Simulation summary

Within PET-OMAD-S (machine-learned potential), La6SbBi3As2 in No. 5 is found to have a polycrystalline transverse sound velocity of 1.477 km s⁻¹ and a Debye temperature (elastic) of 154.1 K. a TaTi(101) slab in No. 123 (film thickness 10.3 Å) was studied in PET-OMAD-S (machine-learned potential), where its specific surface energy equals 2.4 J/m². Sr substituting for Ba in Ba2IrGaN in P4/mmm (1 in 12) was studied in LDA (remark: doubtful: it includes the strain energy of another functional's geometry), where its ΔE_sub equals -0.1 eV. A neutral C vacancy defect (Vac_C) (next to 2 Hf and 4 Nb) in Nb5HfC4 in No. 2 (supercell size: 30 atoms, reference: pure elements) was studied in r²SCAN, where its E_f equals 2.0 eV. La5Ga2 in Ibam was studied in r²SCAN, where its formation energy per atom equals -0.4 eV per atom. Within r²SCAN, Ga at a substitutional site (Ga_Ti) in α-titanium (3.12% Ga-doped) is found to have a DOS within ~0.4 eV of EF of 1.103 states/eV per atom. Ca4N2ClI in No. 166 was studied in B3LYP, where its calculated largest energy gap near the Fermi level equals 3.828 eV and its calculated gap between the highest occupied and lowest unoccupied levels equals 3.828 eV. Within GGA-PBEsol, a Mg2BaP2O8(10-11) slab in No. 147 (film thickness 12.0 Å) is found to have a valence band maximum below the vacuum level of 6.3 eV. Within HSE, La3BiIn4O12 in Pm is found to have a calculated E_gap of 4.2 eV. Within LDA, a MnCrVTi(110) slab in No. 216 (film thickness 4.1 Å) is found to have an electron work function of 4.6 eV. Bi substituting for Pb in FrPbF3 in R3c (1 in 6) was studied in HSE, where its calculated largest energy gap near the Fermi level equals 2.135 eV, its calculated gap between the highest occupied and lowest unoccupied levels equals 1.530 eV, its total spin magnetic moment of the cell equals 1 μ_B and its largest on-site spin moment equals 0.401 μ_B. Within mBEEF, a Zn3CdSe2Te2(010) slab in No. 8 (film thickness 10.5 Å) is found to have a valence band maximum below the vacuum level of 5.9 eV. Within r²SCAN, a NiLaO6I(11-20) slab in No. 149 (film thickness 5.2 Å) is found to have a valence band maximum below the vacuum level of 6.3 eV. The (100) surface of Mg2LaZn4 in I4/mmm (3.5 Å film) was studied in HISS+SOC, where its electron work function equals 3.8 eV. A (0001) film of Sn2Sc6O (thickness ≈ 10 Å, indices referred to the ordered cell) was studied in HSE, where its electron work function equals 3.9 eV. Within HSE03, a substitutional Mn impurity at the Si site (Mn_Si) in 1T-silicon ditelluride in No. 164 (on 1 of 9 sublattice sites) (remark: doubtful) is found to have a total spin magnetic moment of the cell of 2.573 μ_B. Sn2Pb6Se2AsTe5 in No. 160 (intermediate defect pair) was studied in HSE (remark: doubtful: it includes the strain energy of another functional's geometry), where its pair interaction energy (negative = attractive) equals 0.107 eV. A substitutional Pb impurity at the Sn site (Pb_Sn) (site 2 of 3) in Sn3Ge3Se5Te in No. 156 (on 1 of 9 sublattice sites) was studied in HSE (remark: doubtful: it includes the strain energy of another functional's geometry), where its ΔE_sub equals -0.3 eV. Within HISS, a Pd4CaP2(001) slab in No. 136 (film thickness 7.4 Å) is found to have a calculated E_gap of 0.0 eV. Within HISS, a substitutional Pb impurity at the Ge site (Pb_Ge) in Tl2CoGeO6 in No. 146 (on 1 of 4 sublattice sites) is found to have a DOS within ~0.4 eV of EF of 0.000 states/eV per atom, a total spin magnetic moment of the cell of 12 μ_B and a largest on-site spin moment of 2.717 μ_B. Within GGA-PBEsol, a substitutional Pt impurity at the Ni site (Pt_Ni) (site 2 of 2) in Ni6MnSb in No. 187 (on 1 of 18 sublattice sites) (remark: not the ground state) is found to have a unit cell dimension a of 5.134 Å, a c-axis length of 4.154 Å, an average bond length at the dopant site (12 nearest neighbors) of 2.601 Å and a lattice volume change on a per-atom basis of 2.197 %. A substitutional Pt impurity at the Au site (Pt_Au) (5-fold site) in In4Au3La in No. 123 (on 1 of 12 sublattice sites) was studied in r²SCAN, where its ΔE_sub equals -0.6 eV. Within LDA, Pd3Zr2Te10 in No. 2 is found to have a DOS within ~0.4 eV of EF of 0.502 states/eV per atom. A neutral B interstitial defect (B_i) in Y6C3Se2 in No. 12 (supercell size: 33 atoms, reference: pure elements) was studied in GGA-PBEsol, where its E_f equals 0.9 eV. A neutral P vacancy defect (Vac_P) in AlInPAs in No. 24 (32 atoms per supercell) was studied in GGA-PBEsol (remark: doubtful), where its total spin magnetic moment of the cell equals 0.159 μ_B and its largest on-site spin moment equals 0.012 μ_B. Within r2SCAN+D3(BJ)-ATM, a substitutional Br impurity at the S site (Br_S) in tetragonal palladium(II) sulfide (on 1 of 16 sublattice sites) is found to have a calculated gap between the highest occupied and lowest unoccupied levels of 0.000 eV. A neutral Ba vacancy defect (Vac_Ba) in PdBaP in No. 198 (24 atoms per supercell) was studied in r²SCAN, where its DOS within ~0.4 eV of EF equals 0.423 states/eV per atom. A substitutional Zr impurity at the Y site (Zr_Y) in In8AuY2 in No. 65 (on 1 of 6 sublattice sites) was studied in HSE, where its DOS within ~0.4 eV of EF equals 0.365 states/eV per atom. Experiment gives Cu2CdSnSe4 (I-42m) a band gap of 0.9 eV. Cu2CdSnSe4 in Fmm2 was studied in HSE, where its calculated E_gap equals 0.6 eV. Within HSE, a Cr6ScGe6(10-11) slab in No. 191 (film thickness 3.8 Å) (remark: doubtful: it includes the strain energy of another functional's geometry) is found to have a specific surface energy of 1.7 J/m². The (10-10) surface of Ti5Ni7 in P-3m1 (8.2 Å film) was studied in HSE, where its DOS within ~0.2 eV of EF equals 0.652 states/eV per atom. A substitutional Gd impurity at the La site (Gd_La) (8-fold site) in Bi3CuLa5 in No. 193 (on 1 of 20 sublattice sites) was studied in HSE, where its spin polarisation of the electronic states near the Fermi level equals 7.56 % and its largest on-site spin moment equals 7.715 μ_B.